Relaxed structures from a DFT study of these cases:
- a 2-atom Sb cluster on bare GaAs(110)
- a single Sb adatom on bare GaAs(110)
- a 3-atom Sb cluster on bare GaAs(110)
- a 4-atom Sb cluster on bare GaAs(110)
- a 5-atom Sb cluster on bare GaAs(110)
- a 6-atom Sb cluster on bare GaAs(110)

They can include metastable forms and reference structures, such as a clean host or a free molecule. Learned potentials proposed many of the starting structures, and made any amorphous part.

A slab (As30Ga30Sb3, net moment 1 μB), relaxed in rev-vdW-DF2 with the first 24 atoms held:
63
Lattice="11.9803 0 0 0 11.2952 0 0 0 27" pbc="T T F"
As 1.997 1.584 2
As 5.99 1.584 2
As 9.984 1.584 2
As 1.997 7.231 2
As 5.99 7.231 2
As 9.984 7.231 2
Ga 0 0.396 2.671
Ga 3.993 0.396 2.671
Ga 7.987 0.396 2.671
Ga 0 6.044 2.671
Ga 3.993 6.044 2.671
Ga 7.987 6.044 2.671
Ga 1.997 2.787 4.159
Ga 5.99 2.787 4.159
Ga 9.984 2.787 4.159
As 0 4.21 4.238
As 3.993 4.21 4.238
As 7.987 4.21 4.238
Ga 1.997 8.434 4.159
Ga 5.99 8.434 4.159
Ga 9.984 8.434 4.159
As 0 9.858 4.238
As 3.993 9.858 4.238
As 7.987 9.858 4.238
As 1.992 1.389 6.23
As 6.016 1.433 6.262
As 9.941 1.413 6.266
Ga 7.999 5.635 6.29
Ga 11.969 5.643 6.294
Ga 4.008 5.675 6.257
As 1.99 7.114 6.286
As 6.01 7.102 6.288
As 9.99 7.114 6.293
Ga 7.967 11.225 6.3
Ga 4.028 11.288 6.259
Ga 11.946 11.284 6.272
Ga 2.012 2.838 8.212
As 4.008 4.235 8.225
Ga 5.987 2.79 8.341
Ga 9.973 2.768 8.345
As 7.985 4.241 8.341
As 11.949 4.201 8.286
As 4.068 9.869 8.296
Ga 2.013 8.547 8.351
As 7.963 9.813 8.355
As 11.964 9.933 8.357
Ga 5.973 8.278 8.511
Ga 9.985 8.38 8.468
Ga 4.2 0.374 9.909
Ga 8.02 0.385 9.928
Ga 11.889 0.467 9.998
Ga 7.931 6.041 10.045
As 1.951 6.937 10.182
Ga 11.83 5.609 10.312
As 2.126 1.588 10.404
Ga 3.941 5.438 10.367
As 6.071 1.693 10.629
As 9.979 7.225 10.644
As 9.944 1.717 10.659
As 5.829 7.079 10.711
Sb 3.021 3.522 12.154
Sb 1.471 7.423 12.735
Sb 0.476 4.719 12.783

A slab (As30Ga30Sb3, net moment 1 μB), relaxed in PBEsol with the first 24 atoms held:
63
Lattice="11.9803 0 0 0 11.2952 0 0 0 27" pbc="T T F"
As 1.997 1.584 2
As 5.99 1.584 2
As 9.984 1.584 2
As 1.997 7.231 2
As 5.99 7.231 2
As 9.984 7.231 2
Ga 0 0.396 2.671
Ga 3.993 0.396 2.671
Ga 7.987 0.396 2.671
Ga 0 6.044 2.671
Ga 3.993 6.044 2.671
Ga 7.987 6.044 2.671
Ga 1.997 2.787 4.159
Ga 5.99 2.787 4.159
Ga 9.984 2.787 4.159
As 0 4.21 4.238
As 3.993 4.21 4.238
As 7.987 4.21 4.238
Ga 1.997 8.434 4.159
Ga 5.99 8.434 4.159
Ga 9.984 8.434 4.159
As 0 9.858 4.238
As 3.993 9.858 4.238
As 7.987 9.858 4.238
Ga 0.019 0.004 6.229
Ga 7.97 0.004 6.234
As 2.013 1.427 6.223
As 5.964 1.417 6.225
As 9.984 1.413 6.223
Ga 3.994 5.648 6.242
Ga 0.017 5.671 6.223
Ga 7.986 5.652 6.24
As 2.007 7.098 6.243
As 5.993 7.089 6.245
As 9.986 7.095 6.239
Ga 3.983 11.258 6.25
Ga 10.045 2.81 8.247
As 7.974 4.14 8.188
As 0.026 4.247 8.181
As 3.987 4.222 8.242
Ga 9.983 8.566 8.235
As 0.046 9.891 8.249
Ga 1.986 2.792 8.274
Ga 5.956 2.762 8.288
Ga 5.974 8.425 8.336
As 3.959 9.829 8.263
As 7.953 9.908 8.262
Ga 1.972 8.34 8.391
Ga 4.007 0.415 9.778
Ga 0.086 0.451 9.799
Ga 7.957 0.502 9.796
Ga 7.879 5.957 9.753
Ga 3.959 6.066 9.826
As 10.051 6.983 10.097
Ga 0.087 5.513 10.272
As 10.052 1.652 10.444
As 2.046 1.657 10.487
As 5.961 1.651 10.504
As 1.933 7.155 10.549
As 5.988 7.235 10.512
Sb 11.424 3.754 12.161
Sb 9.046 7.566 12.43
Sb 9.539 5.141 13.577

A slab (As30Ga30Sb3, net moment 1 μB), relaxed in rev-vdW-DF2 with the first 24 atoms held:
63
Lattice="11.9803 0 0 0 11.2952 0 0 0 27" pbc="T T F"
As 1.997 1.584 2
As 5.99 1.584 2
As 9.984 1.584 2
As 1.997 7.231 2
As 5.99 7.231 2
As 9.984 7.231 2
Ga 0 0.396 2.671
Ga 3.993 0.396 2.671
Ga 7.987 0.396 2.671
Ga 0 6.044 2.671
Ga 3.993 6.044 2.671
Ga 7.987 6.044 2.671
Ga 1.997 2.787 4.159
Ga 5.99 2.787 4.159
Ga 9.984 2.787 4.159
As 0 4.21 4.238
As 3.993 4.21 4.238
As 7.987 4.21 4.238
Ga 1.997 8.434 4.159
Ga 5.99 8.434 4.159
Ga 9.984 8.434 4.159
As 0 9.858 4.238
As 3.993 9.858 4.238
As 7.987 9.858 4.238
As 9.99 7.076 6.246
Ga 7.975 0.004 6.269
As 2.012 1.438 6.27
As 5.971 1.44 6.271
As 9.985 1.44 6.279
Ga 0.017 5.627 6.287
Ga 3.988 5.628 6.287
Ga 7.979 5.641 6.268
As 1.999 7.092 6.278
As 5.985 7.093 6.284
Ga 0.013 11.292 6.273
Ga 3.991 11.262 6.281
As 0.024 4.245 8.316
As 3.981 4.228 8.334
As 7.982 4.171 8.27
Ga 9.991 8.506 8.271
As 3.966 9.845 8.317
As 0.036 9.883 8.314
As 7.974 9.898 8.311
Ga 1.981 2.761 8.385
Ga 5.965 2.756 8.391
Ga 10.038 2.777 8.394
Ga 1.983 8.346 8.442
Ga 5.985 8.427 8.404
Ga 3.999 0.384 9.931
Ga 7.827 5.96 9.902
Ga 0.023 0.391 9.969
Ga 7.984 0.417 9.959
Ga 3.949 6.054 9.981
As 10.04 6.98 10.211
Ga 0.133 5.56 10.415
As 2.017 1.624 10.629
As 5.981 1.629 10.631
As 10.005 1.635 10.631
As 1.951 7.245 10.661
As 5.962 7.285 10.653
Sb 9.871 8.341 12.442
Sb 11.615 4.149 12.605
Sb 10.536 6.205 14.074

A slab (As30Ga30Sb4), relaxed in r2SCAN+rVV10 with the first 24 atoms held:
64
Lattice="11.9803 0 0 0 11.2952 0 0 0 27" pbc="T T F"
As 1.997 1.584 2
As 5.99 1.584 2
As 9.984 1.584 2
As 1.997 7.231 2
As 5.99 7.231 2
As 9.984 7.231 2
Ga 0 0.396 2.671
Ga 3.993 0.396 2.671
Ga 7.987 0.396 2.671
Ga 0 6.044 2.671
Ga 3.993 6.044 2.671
Ga 7.987 6.044 2.671
Ga 1.997 2.787 4.159
Ga 5.99 2.787 4.159
Ga 9.984 2.787 4.159
As 0 4.21 4.238
As 3.993 4.21 4.238
As 7.987 4.21 4.238
Ga 1.997 8.434 4.159
Ga 5.99 8.434 4.159
Ga 9.984 8.434 4.159
As 0 9.858 4.238
As 3.993 9.858 4.238
As 7.987 9.858 4.238
Ga 11.971 0.002 6.233
As 1.993 1.43 6.219
As 5.993 1.404 6.193
Ga 11.941 5.645 6.235
Ga 4.014 5.691 6.201
As 1.982 7.042 6.198
As 6.04 7.061 6.227
As 9.96 7.091 6.235
As 9.986 1.438 6.258
Ga 8.018 5.602 6.256
Ga 3.991 11.277 6.254
Ga 8.001 11.277 6.26
Ga 5.944 2.866 8.14
Ga 1.991 2.914 8.184
As 3.976 4.314 8.188
Ga 1.993 8.402 8.226
As 0.013 9.839 8.163
As 4.016 9.776 8.179
As 8.024 4.174 8.282
As 11.942 4.261 8.271
Ga 5.976 8.343 8.329
Ga 9.978 8.473 8.288
As 7.939 9.887 8.299
Ga 10.029 2.685 8.407
Ga 7.991 6.046 9.831
Ga 11.908 6.111 9.848
Ga 8.114 0.408 9.939
As 1.987 1.321 9.992
Ga 3.964 11.191 10.127
As 5.872 1.485 10.164
Ga 0.053 11.084 10.249
Ga 4.377 5.413 10.332
As 2.039 7.177 10.392
As 6.008 7.216 10.529
As 9.942 7.304 10.485
As 10.159 1.45 10.586
Sb 5.073 3.265 12.018
Sb 1.029 9.191 12.025
Sb 2.525 1.972 12.486
Sb 3.521 10.528 12.641

A slab (As30Ga30Sb4), relaxed in r2SCAN+rVV10 with the first 24 atoms held:
64
Lattice="11.9803 0 0 0 11.2952 0 0 0 27" pbc="T T F"
As 1.997 1.584 2
As 5.99 1.584 2
As 9.984 1.584 2
As 1.997 7.231 2
As 5.99 7.231 2
As 9.984 7.231 2
Ga 0 0.396 2.671
Ga 3.993 0.396 2.671
Ga 7.987 0.396 2.671
Ga 0 6.044 2.671
Ga 3.993 6.044 2.671
Ga 7.987 6.044 2.671
Ga 1.997 2.787 4.159
Ga 5.99 2.787 4.159
Ga 9.984 2.787 4.159
As 0 4.21 4.238
As 3.993 4.21 4.238
As 7.987 4.21 4.238
Ga 1.997 8.434 4.159
Ga 5.99 8.434 4.159
Ga 9.984 8.434 4.159
As 0 9.858 4.238
As 3.993 9.858 4.238
As 7.987 9.858 4.238
As 5.998 7.041 6.148
Ga 8.047 0.023 6.207
Ga 3.939 0.062 6.185
As 6.008 1.397 6.202
As 1.937 1.451 6.239
Ga 3.986 5.632 6.242
As 1.989 7.051 6.23
As 10.011 1.469 6.255
Ga 8.002 5.608 6.289
Ga 11.963 5.626 6.256
As 9.976 7.065 6.258
Ga 11.961 11.24 6.283
Ga 5.989 8.641 7.964
As 3.95 9.922 8.143
Ga 6.031 2.749 8.246
As 4.03 4.155 8.174
As 8.056 9.878 8.184
Ga 2.014 2.775 8.335
Ga 9.936 2.833 8.344
As 0.001 4.225 8.29
As 7.942 4.279 8.348
Ga 2.041 8.402 8.282
As 11.962 9.76 8.307
Ga 9.943 8.295 8.412
Ga 4.011 0.336 9.844
Ga 0.014 0.367 9.807
Ga 8.014 0.389 9.78
As 5.92 7.268 9.877
Ga 11.809 5.955 9.993
Ga 4.261 5.478 10.187
As 2.158 6.843 10.276
As 6.012 1.562 10.423
Ga 7.752 5.695 10.442
As 2.011 1.549 10.489
As 10.001 1.567 10.474
As 9.839 7.158 10.648
Sb 5.497 8.979 11.794
Sb 5.775 4.553 12.175
Sb 2.752 8.298 12.407
Sb 4.943 6.897 13.668

A slab (As30Ga30Sb4), relaxed in r2SCAN+rVV10 with the first 24 atoms held:
64
Lattice="11.9803 0 0 0 11.2952 0 0 0 27" pbc="T T F"
As 1.997 1.584 2
As 5.99 1.584 2
As 9.984 1.584 2
As 1.997 7.231 2
As 5.99 7.231 2
As 9.984 7.231 2
Ga 0 0.396 2.671
Ga 3.993 0.396 2.671
Ga 7.987 0.396 2.671
Ga 0 6.044 2.671
Ga 3.993 6.044 2.671
Ga 7.987 6.044 2.671
Ga 1.997 2.787 4.159
Ga 5.99 2.787 4.159
Ga 9.984 2.787 4.159
As 0 4.21 4.238
As 3.993 4.21 4.238
As 7.987 4.21 4.238
Ga 1.997 8.434 4.159
Ga 5.99 8.434 4.159
Ga 9.984 8.434 4.159
As 0 9.858 4.238
As 3.993 9.858 4.238
As 7.987 9.858 4.238
As 1.991 1.421 6.212
As 5.995 1.43 6.236
As 9.984 1.428 6.229
Ga 7.99 5.626 6.237
Ga 4.005 5.66 6.223
Ga 11.966 5.657 6.225
As 1.997 7.076 6.233
As 6.009 7.074 6.222
As 9.97 7.079 6.226
Ga 4 11.294 6.231
Ga 7.993 11.284 6.242
Ga 11.968 11.281 6.252
Ga 1.977 2.905 8.173
As 4.011 4.237 8.222
As 8.003 4.195 8.237
As 11.931 4.234 8.226
As 4.003 9.804 8.195
As 7.996 9.865 8.248
As 11.967 9.878 8.241
Ga 9.984 2.723 8.333
Ga 5.995 2.788 8.306
Ga 1.952 8.432 8.304
Ga 6.016 8.417 8.291
Ga 10 8.435 8.291
Ga 4.128 0.316 9.757
Ga 8.021 0.405 9.834
Ga 7.985 6.041 9.794
Ga 3.991 6.06 9.804
Ga 11.964 6.058 9.809
As 1.956 1.353 10.048
Ga 11.883 11.271 10.255
As 6.008 1.595 10.491
As 10.013 1.567 10.487
As 1.987 7.235 10.477
As 5.994 7.238 10.467
As 9.971 7.247 10.469
Sb 2.334 2.45 12.388
Sb 0.289 10.07 12.576
Sb 2.703 11.199 13.643
Sb 0.249 1.262 13.968

A slab (As30Ga30Sb4), relaxed in PBEsol with the first 24 atoms held:
64
Lattice="11.9803 0 0 0 11.2952 0 0 0 27" pbc="T T F"
As 1.997 1.584 2
As 5.99 1.584 2
As 9.984 1.584 2
As 1.997 7.231 2
As 5.99 7.231 2
As 9.984 7.231 2
Ga 0 0.396 2.671
Ga 3.993 0.396 2.671
Ga 7.987 0.396 2.671
Ga 0 6.044 2.671
Ga 3.993 6.044 2.671
Ga 7.987 6.044 2.671
Ga 1.997 2.787 4.159
Ga 5.99 2.787 4.159
Ga 9.984 2.787 4.159
As 0 4.21 4.238
As 3.993 4.21 4.238
As 7.987 4.21 4.238
Ga 1.997 8.434 4.159
Ga 5.99 8.434 4.159
Ga 9.984 8.434 4.159
As 0 9.858 4.238
As 3.993 9.858 4.238
As 7.987 9.858 4.238
Ga 11.97 0.006 6.235
As 1.993 1.434 6.224
As 5.993 1.408 6.198
Ga 11.938 5.648 6.237
Ga 4.016 5.694 6.203
As 1.981 7.044 6.2
As 6.043 7.066 6.23
As 9.959 7.099 6.24
As 9.985 1.445 6.263
Ga 8.02 5.603 6.261
Ga 3.99 11.279 6.257
Ga 8.001 11.28 6.264
Ga 1.99 2.913 8.196
Ga 5.943 2.865 8.154
As 3.975 4.317 8.195
Ga 1.991 8.396 8.237
As 0.015 9.841 8.168
As 4.018 9.771 8.183
As 8.024 4.176 8.29
As 11.939 4.263 8.275
Ga 5.979 8.335 8.342
Ga 9.978 8.473 8.3
As 7.935 9.889 8.305
Ga 10.027 2.681 8.42
Ga 7.994 6.059 9.831
Ga 11.908 6.127 9.841
Ga 8.117 0.421 9.939
As 1.982 1.313 10
Ga 3.96 11.185 10.136
As 5.865 1.483 10.177
Ga 4.376 5.417 10.341
Ga 0.044 11.081 10.258
As 2.051 7.173 10.403
As 9.945 7.324 10.508
As 10.165 1.46 10.605
As 6.007 7.224 10.551
Sb 5.059 3.261 12.021
Sb 1.023 9.18 12.018
Sb 2.524 1.961 12.495
Sb 3.5 10.523 12.653

A slab (As30Ga30Sb4), relaxed in rev-vdW-DF2 with the first 24 atoms held:
64
Lattice="11.9803 0 0 0 11.2952 0 0 0 27" pbc="T T F"
As 1.997 1.584 2
As 5.99 1.584 2
As 9.984 1.584 2
As 1.997 7.231 2
As 5.99 7.231 2
As 9.984 7.231 2
Ga 0 0.396 2.671
Ga 3.993 0.396 2.671
Ga 7.987 0.396 2.671
Ga 0 6.044 2.671
Ga 3.993 6.044 2.671
Ga 7.987 6.044 2.671
Ga 1.997 2.787 4.159
Ga 5.99 2.787 4.159
Ga 9.984 2.787 4.159
As 0 4.21 4.238
As 3.993 4.21 4.238
As 7.987 4.21 4.238
Ga 1.997 8.434 4.159
Ga 5.99 8.434 4.159
Ga 9.984 8.434 4.159
As 0 9.858 4.238
As 3.993 9.858 4.238
As 7.987 9.858 4.238
As 5.992 1.414 6.236
Ga 4.017 5.683 6.245
As 1.978 7.051 6.241
As 1.993 1.442 6.263
As 9.984 1.449 6.304
Ga 8.022 5.59 6.3
Ga 11.936 5.636 6.275
As 6.046 7.071 6.269
As 9.959 7.105 6.278
Ga 3.988 11.267 6.298
Ga 8.001 11.268 6.303
Ga 11.971 11.287 6.277
Ga 5.937 2.858 8.229
Ga 1.995 2.908 8.275
As 3.976 4.338 8.287
As 11.933 4.263 8.344
Ga 1.987 8.381 8.322
As 4.015 9.775 8.262
As 0.014 9.852 8.258
As 8.024 4.181 8.364
Ga 5.979 8.322 8.422
Ga 9.98 8.457 8.382
As 7.938 9.892 8.378
Ga 10.024 2.662 8.507
Ga 7.987 6.044 9.969
Ga 11.904 6.095 9.982
Ga 8.124 0.395 10.085
As 1.982 1.317 10.122
As 5.866 1.482 10.29
Ga 3.959 11.162 10.265
Ga 0.039 11.062 10.398
Ga 4.379 5.413 10.486
As 2.058 7.162 10.527
As 9.942 7.334 10.64
As 10.171 1.478 10.748
As 6.003 7.258 10.683
Sb 5.088 3.263 12.179
Sb 1.013 9.157 12.182
Sb 2.506 1.983 12.646
Sb 3.516 10.515 12.811

A slab (As30Ga30Sb4), relaxed in PBEsol with the first 24 atoms held:
64
Lattice="11.9803 0 0 0 11.2952 0 0 0 27" pbc="T T F"
As 1.997 1.584 2
As 5.99 1.584 2
As 9.984 1.584 2
As 1.997 7.231 2
As 5.99 7.231 2
As 9.984 7.231 2
Ga 0 0.396 2.671
Ga 3.993 0.396 2.671
Ga 7.987 0.396 2.671
Ga 0 6.044 2.671
Ga 3.993 6.044 2.671
Ga 7.987 6.044 2.671
Ga 1.997 2.787 4.159
Ga 5.99 2.787 4.159
Ga 9.984 2.787 4.159
As 0 4.21 4.238
As 3.993 4.21 4.238
As 7.987 4.21 4.238
Ga 1.997 8.434 4.159
Ga 5.99 8.434 4.159
Ga 9.984 8.434 4.159
As 0 9.858 4.238
As 3.993 9.858 4.238
As 7.987 9.858 4.238
Ga 8.053 0.028 6.208
Ga 3.938 0.069 6.187
As 6.011 1.398 6.208
As 1.934 1.457 6.243
Ga 3.989 5.635 6.243
As 6.004 7.043 6.15
As 1.993 7.057 6.234
As 10.017 1.478 6.26
Ga 8.008 5.61 6.288
Ga 11.969 5.629 6.26
As 9.982 7.071 6.26
Ga 11.962 11.241 6.286
Ga 5.995 8.656 7.959
As 4.033 4.147 8.171
As 3.955 9.935 8.156
As 8.062 9.892 8.196
Ga 6.036 2.738 8.262
As 0.009 4.22 8.292
Ga 2.047 8.404 8.293
As 11.965 9.763 8.313
Ga 2.019 2.761 8.352
Ga 9.937 2.833 8.354
As 7.941 4.281 8.351
Ga 9.947 8.296 8.417
Ga 0.018 0.382 9.803
Ga 8.016 0.414 9.79
Ga 4.021 0.332 9.883
As 5.919 7.275 9.873
Ga 11.808 5.969 9.978
Ga 4.264 5.48 10.18
As 2.164 6.843 10.284
Ga 7.757 5.703 10.435
As 2.015 1.556 10.518
As 6.014 1.593 10.47
As 10.011 1.587 10.494
As 9.836 7.166 10.652
Sb 5.483 8.999 11.775
Sb 5.797 4.552 12.144
Sb 2.766 8.283 12.421
Sb 4.966 6.892 13.641

A slab (As30Ga30Sb4), relaxed in rev-vdW-DF2 with the first 24 atoms held:
64
Lattice="11.9803 0 0 0 11.2952 0 0 0 27" pbc="T T F"
As 1.997 1.584 2
As 5.99 1.584 2
As 9.984 1.584 2
As 1.997 7.231 2
As 5.99 7.231 2
As 9.984 7.231 2
Ga 0 0.396 2.671
Ga 3.993 0.396 2.671
Ga 7.987 0.396 2.671
Ga 0 6.044 2.671
Ga 3.993 6.044 2.671
Ga 7.987 6.044 2.671
Ga 1.997 2.787 4.159
Ga 5.99 2.787 4.159
Ga 9.984 2.787 4.159
As 0 4.21 4.238
As 3.993 4.21 4.238
As 7.987 4.21 4.238
Ga 1.997 8.434 4.159
Ga 5.99 8.434 4.159
Ga 9.984 8.434 4.159
As 0 9.858 4.238
As 3.993 9.858 4.238
As 7.987 9.858 4.238
Ga 8.055 0.017 6.244
Ga 3.937 0.059 6.223
As 6.012 1.406 6.246
As 6.003 7.047 6.187
As 1.933 1.466 6.285
As 10.017 1.486 6.301
Ga 3.988 5.619 6.286
Ga 8.006 5.593 6.335
Ga 11.966 5.616 6.299
As 1.992 7.06 6.272
As 9.979 7.075 6.303
Ga 11.961 11.232 6.324
Ga 5.992 8.633 8.044
As 3.951 9.939 8.222
Ga 6.04 2.722 8.343
As 4.035 4.151 8.256
As 8.065 9.891 8.259
Ga 2.015 2.751 8.438
Ga 9.934 2.816 8.442
As 0.004 4.227 8.369
As 7.942 4.289 8.44
Ga 2.044 8.389 8.37
As 11.962 9.77 8.386
Ga 9.945 8.278 8.505
Ga 0.015 0.363 9.95
Ga 8.02 0.383 9.921
Ga 4.009 0.318 9.998
As 5.922 7.274 9.998
Ga 11.804 5.946 10.128
Ga 4.263 5.457 10.315
As 2.166 6.848 10.41
As 6.012 1.584 10.585
As 10.004 1.598 10.638
Ga 7.759 5.681 10.593
As 2.014 1.575 10.656
As 9.834 7.188 10.797
Sb 5.526 9.013 11.93
Sb 5.77 4.532 12.33
Sb 2.753 8.333 12.547
Sb 4.953 6.917 13.826

A slab (As30Ga30Sb5, net moment 1 μB), relaxed in r2SCAN+rVV10 with the first 24 atoms held:
65
Lattice="11.9803 0 0 0 11.2952 0 0 0 27" pbc="T T F"
As 1.997 1.584 2
As 5.99 1.584 2
As 9.984 1.584 2
As 1.997 7.231 2
As 5.99 7.231 2
As 9.984 7.231 2
Ga 0 0.396 2.671
Ga 3.993 0.396 2.671
Ga 7.987 0.396 2.671
Ga 0 6.044 2.671
Ga 3.993 6.044 2.671
Ga 7.987 6.044 2.671
Ga 1.997 2.787 4.159
Ga 5.99 2.787 4.159
Ga 9.984 2.787 4.159
As 0 4.21 4.238
As 3.993 4.21 4.238
As 7.987 4.21 4.238
Ga 1.997 8.434 4.159
Ga 5.99 8.434 4.159
Ga 9.984 8.434 4.159
As 0 9.858 4.238
As 3.993 9.858 4.238
As 7.987 9.858 4.238
Ga 3.964 0.009 6.231
As 5.976 1.436 6.221
As 9.973 1.411 6.201
Ga 0.02 5.616 6.243
Ga 3.97 5.649 6.23
Ga 8.014 5.657 6.24
As 5.997 7.047 6.207
As 1.984 7.064 6.214
As 10.015 7.062 6.229
As 1.984 1.444 6.252
Ga 0.005 11.276 6.252
Ga 7.978 11.285 6.259
As 3.962 9.823 8.143
Ga 9.956 2.875 8.162
Ga 5.997 2.956 8.163
As 0.035 4.188 8.243
Ga 5.989 8.481 8.186
As 8.033 9.846 8.235
As 11.966 9.792 8.225
As 3.949 4.27 8.27
As 7.982 4.34 8.291
Ga 9.95 8.336 8.338
Ga 1.989 8.375 8.292
Ga 2.034 2.695 8.399
Ga 0.239 0.282 9.81
As 5.982 1.35 9.948
Ga 3.826 6.099 9.863
Ga 11.834 5.884 9.974
As 10.071 1.401 10.145
Ga 4.066 11.107 10.191
Ga 7.979 11.279 10.215
As 5.908 7.274 10.34
Ga 8.03 5.714 10.376
As 1.841 7.23 10.516
As 9.927 7.261 10.542
As 2.178 1.426 10.56
Sb 10.64 3.352 11.805
Sb 4.993 9.263 12.032
Sb 6.15 1.992 12.49
Sb 8.072 4.154 12.602
Sb 7.451 10.655 12.717

A slab (As30Ga30Sb5, net moment 1 μB), relaxed in r2SCAN+rVV10 with the first 24 atoms held:
65
Lattice="11.9803 0 0 0 11.2952 0 0 0 27" pbc="T T F"
As 1.997 1.584 2
As 5.99 1.584 2
As 9.984 1.584 2
As 1.997 7.231 2
As 5.99 7.231 2
As 9.984 7.231 2
Ga 0 0.396 2.671
Ga 3.993 0.396 2.671
Ga 7.987 0.396 2.671
Ga 0 6.044 2.671
Ga 3.993 6.044 2.671
Ga 7.987 6.044 2.671
Ga 1.997 2.787 4.159
Ga 5.99 2.787 4.159
Ga 9.984 2.787 4.159
As 0 4.21 4.238
As 3.993 4.21 4.238
As 7.987 4.21 4.238
Ga 1.997 8.434 4.159
Ga 5.99 8.434 4.159
Ga 9.984 8.434 4.159
As 0 9.858 4.238
As 3.993 9.858 4.238
As 7.987 9.858 4.238
As 2.005 1.404 6.237
As 5.988 1.398 6.197
As 10.001 1.361 6.172
Ga 0.007 5.632 6.249
Ga 3.946 5.678 6.212
Ga 8.01 5.713 6.182
As 5.973 7.072 6.219
As 10.018 7.103 6.234
As 1.966 7.119 6.252
Ga 0.028 11.252 6.259
Ga 3.995 11.251 6.278
Ga 7.983 11.254 6.281
Ga 9.944 2.812 8.106
Ga 6.003 2.919 8.108
As 8.014 4.264 8.096
As 0.003 4.19 8.25
As 3.935 4.203 8.165
Ga 1.982 2.709 8.324
Ga 6.018 8.42 8.276
Ga 2.008 8.474 8.341
As 8.008 9.828 8.292
As 4.019 9.862 8.304
As 11.95 9.904 8.325
Ga 9.979 8.383 8.353
Ga 3.892 5.947 9.806
Ga 0.014 6.04 9.832
Ga 0.064 0.464 9.935
As 5.941 1.468 10.012
As 9.8 1.501 10.186
Ga 8.347 5.42 10.199
As 6.146 6.792 10.203
Ga 3.938 0.022 10.288
Ga 7.838 11.254 10.275
As 2.055 1.62 10.539
As 2.01 7.239 10.511
As 10.004 7.202 10.498
Sb 9.111 3.431 11.94
Sb 6.481 2.434 12.41
Sb 6.104 7.894 12.576
Sb 4.506 10.206 12.662
Sb 7.282 10.926 12.879

A slab (As30Ga30Sb5, net moment 1 μB), relaxed in r2SCAN+rVV10 with the first 24 atoms held:
65
Lattice="11.9803 0 0 0 11.2952 0 0 0 27" pbc="T T F"
As 1.997 1.584 2
As 5.99 1.584 2
As 9.984 1.584 2
As 1.997 7.231 2
As 5.99 7.231 2
As 9.984 7.231 2
Ga 0 0.396 2.671
Ga 3.993 0.396 2.671
Ga 7.987 0.396 2.671
Ga 0 6.044 2.671
Ga 3.993 6.044 2.671
Ga 7.987 6.044 2.671
Ga 1.997 2.787 4.159
Ga 5.99 2.787 4.159
Ga 9.984 2.787 4.159
As 0 4.21 4.238
As 3.993 4.21 4.238
As 7.987 4.21 4.238
Ga 1.997 8.434 4.159
Ga 5.99 8.434 4.159
Ga 9.984 8.434 4.159
As 0 9.858 4.238
As 3.993 9.858 4.238
As 7.987 9.858 4.238
Ga 11.934 0.007 6.237
Ga 4.007 0.053 6.195
As 1.969 1.411 6.209
As 6.02 1.441 6.227
Ga 3.997 5.635 6.231
As 1.99 7.049 6.188
As 6.012 7.031 6.185
As 10.004 7.069 6.25
As 9.951 1.457 6.256
Ga -0.001 5.6 6.282
Ga 8.021 5.618 6.263
Ga 7.987 11.267 6.255
Ga 2.014 8.539 8.121
As 4.002 9.921 8.139
As 4.011 4.168 8.163
Ga 5.918 8.438 8.164
As 11.958 9.882 8.243
Ga 2.033 2.743 8.275
Ga 5.986 2.738 8.328
Ga 10.004 2.829 8.335
As 0.032 4.219 8.307
As 7.955 4.259 8.321
Ga 9.979 8.389 8.342
As 7.974 9.824 8.264
Ga 8.04 0.396 9.82
Ga 0.018 0.391 9.878
Ga 8.002 6.104 9.947
As 1.927 7.027 10.003
Ga 3.79 5.468 10.191
As 5.719 7.084 10.245
Ga 4.357 11.104 10.243
As 2.238 1.302 10.313
Ga 11.853 5.688 10.3
As 6.05 1.566 10.481
As 10.021 1.605 10.504
As 9.984 7.288 10.548
Sb 4.984 9.037 11.983
Sb 3.229 3.764 12.172
Sb 2.204 8.362 12.208
Sb 0.418 4.27 12.492
Sb 2.24 5.975 13.824

A slab (As30Ga30Sb5, net moment 1 μB), relaxed in PBEsol with the first 24 atoms held:
65
Lattice="11.9803 0 0 0 11.2952 0 0 0 27" pbc="T T F"
As 1.997 1.584 2
As 5.99 1.584 2
As 9.984 1.584 2
As 1.997 7.231 2
As 5.99 7.231 2
As 9.984 7.231 2
Ga 0 0.396 2.671
Ga 3.993 0.396 2.671
Ga 7.987 0.396 2.671
Ga 0 6.044 2.671
Ga 3.993 6.044 2.671
Ga 7.987 6.044 2.671
Ga 1.997 2.787 4.159
Ga 5.99 2.787 4.159
Ga 9.984 2.787 4.159
As 0 4.21 4.238
As 3.993 4.21 4.238
As 7.987 4.21 4.238
Ga 1.997 8.434 4.159
Ga 5.99 8.434 4.159
Ga 9.984 8.434 4.159
As 0 9.858 4.238
As 3.993 9.858 4.238
As 7.987 9.858 4.238
Ga 3.961 0.008 6.236
As 5.974 1.44 6.229
As 9.973 1.407 6.198
Ga 0.027 5.623 6.242
Ga 3.97 5.654 6.232
Ga 8.015 5.665 6.239
As 1.986 7.075 6.221
As 5.997 7.056 6.213
As 10.02 7.068 6.232
As 1.984 1.45 6.257
Ga 0.009 11.275 6.258
Ga 7.975 11.285 6.262
Ga 9.957 2.878 8.155
Ga 5.994 2.971 8.167
As 0.038 4.188 8.235
Ga 5.985 8.487 8.202
As 3.952 9.825 8.161
As 8.041 9.848 8.245
As 11.966 9.788 8.234
As 3.942 4.282 8.278
As 7.985 4.351 8.297
Ga 1.984 8.357 8.322
Ga 2.034 2.693 8.41
Ga 9.955 8.325 8.351
Ga 0.252 0.297 9.806
Ga 3.808 6.121 9.871
As 5.978 1.356 9.951
Ga 11.794 5.817 10.032
As 10.081 1.418 10.15
Ga 4.061 11.114 10.211
Ga 7.982 11.289 10.223
Ga 8.041 5.733 10.378
As 5.904 7.284 10.359
As 1.803 7.218 10.549
As 2.183 1.446 10.586
As 9.929 7.285 10.57
Sb 10.674 3.434 11.722
Sb 5 9.276 12.036
Sb 6.181 1.993 12.495
Sb 8.111 4.147 12.584
Sb 7.451 10.664 12.724
